Calculated properties

bare Rh(111) surface, surface Rh atom (bonded to 9 Rh, and to Cl of the adsorbate; level with the adsorbate-free surface's top heavy atom; one of 5 alike) beside reacted SiCl4 (split into Cl3Si (on Rh) and Cl (on Rh)), adsorption density 1.01 nm⁻² / r²SCAN ΔSCF on r²SCAN+rVV10 geometries (remark: its lab check passed, but had no case like this; other products may be lower) / rhodium 3d5/2 electron binding energy below the Fermi level after calibration against a single experimental peak: 306.87 eV / Rh 3d5/2 BE shift from the substrate signal: -0.35 eV / Rh 3d5/2 initial-state shift vs. the substrate line: -0.41 eV / final-state term of ΔE<sub>B</sub>(Rh 3d5/2) relative to the substrate peak: 0.06 eV